First-principles data

r2SCAN meta-GGA predicts that Fe4Co3Sn (R-3m) has a volume per atom of 12.7 Å^3/atom.

r2SCAN meta-GGA gives Er1 Hg2 (P6/mmm, hexagonal) (remark: 4f moments left out) a magnetic moment per atom of 0.00 μB/atom.